Crystal & Space group & Case & Functional & Density of states within about 0.4 eV of the Fermi level [states/eV per atom] \\
\hline
RuNiCu & P3m1 & neutral nickel on the copper site (Ni$_\text{Cu}$), periodic cell with 27 atoms & LDA & 1.260 \\